formula; symmetry; functional; enthalpy of formation [eV per atom]
tetragonal Li2AcV2O6; P4/mmm; r2SCAN meta-GGA; -2.81